## Pt$_{5}$Si$_{12}$Sr (C2/m)
r2SCAN results
net magnetic moment: 0.0 μB per atom